TaMn₄Rh (F-43m, no. 216), Ni_Rh defect, 1 in 4; DFT-r2SCAN; cell parameter a: 6.621 Å; average distance from the dopant site to its 16 nearest neighbors: 2.756 Å; change in average atomic volume: -0.623 %
CsTiTe2 (C2/c), (001) surface, 11.8 Å film; BEEF-vdW (remark: doubtful: it includes the strain energy of another functional's geometry); specific surface energy: 0.47 J/m²